crystal	symmetry	case	functional	remark	formation energy [eV]
Ti3Ta2NbRu6	I4/mmm	Ta_Ti× center (site 1 of 2), relative to the pure elements, supercell of 24 atoms	rev-vdW-DF2	doubtful: it includes the strain energy of another functional's geometry	1.10
SrRhAs	P6_3/mmc	As_i× center, relative to the pure elements, supercell of 24 atoms	SCAN+rVV10	doubtful: it includes the strain energy of another functional's geometry	0.34
Cd3ZnSTe3	Amm2	V_Te× center (next to 4 Cd), relative to the pure elements, supercell of 32 atoms	r2SCAN+SOC	doubtful: it includes the strain energy of another functional's geometry	1.81
GaAl3Sb4	Pmm2	Ga_Al× center (site 1 of 2), relative to the pure elements, supercell of 32 atoms	r2SCAN+D3(BJ)	-	0.05
La3Au8Al3	P-1	V_Au× center (site 3 of 4), relative to the pure elements, supercell of 28 atoms	SOGGA	doubtful: it includes the strain energy of another functional's geometry	1.88
hexagonal MnFeP	P-62m	neutral P vacancy (next to 3 Fe and 6 Mn), 27-atom cell, from the pure elements	HSE06	doubtful: it includes the strain energy of another functional's geometry	1.81
LiAgBi2Se4	P2/m	neutral Ag-on-Li antisite, 32-atom cell, from the pure elements	r2SCAN+SOC	doubtful: it includes the strain energy of another functional's geometry	1.93
portlandite CaH2O2	-	O_i× center, relative to the pure elements, supercell of 45 atoms	MS0	doubtful: it includes the strain energy of another functional's geometry	0.87